Simulation summary

formula	space group	case	functional	remark	luminescence peak if a centre of charge 0 captures an electron radiatively [eV]
ZnInGaO₄ (indium gallium zinc oxide)	R3m, no. 160	beryllium substituting for indium (Be_In)	r²SCAN with HSE06 band edges + a polaron self-interaction correction	a charge may not be stable; such peaks were too low in GaN; this method missed its lab check on levels	1.16